Formula	Symmetry	Case	Method	Result
ZrPtSi	P-62m	(10-10) surface, 20.8 Å film	HSE06	WF 4.42 eV
LaLuNi₂Sn	Cmmm, orthorhombic	-	PET-OMat-S (machine-learned potential)	S-wave velocity of the polycrystalline material 1.869 km/s; θ_D from elastic constants 227.6 K